| crystal | symmetry | system | theory | result |
|---|---|---|---|---|
| AuS₂Sc₄Se | No. 10 | 197Au Mössbauer spectroscopy | DFT-r2SCAN | Au Mössbauer ΔEQ -2.63 mm/s; electric field gradient (EFG) Vzz at gold nuclei -23.2 ×10²¹ V/m²; EFG asymmetry parameter η at the Au site 0.65 |
| CsRhIrSb2 | I-4m2 | 193Ir Mössbauer spectrum | r²SCAN+rVV10 | Ir Mössbauer ΔEQ 1.65 mm/s; electric field gradient (EFG) Vzz at iridium nuclei 10.7 ×10²¹ V/m²; EFG asymmetry parameter η at the Ir site 0.00 |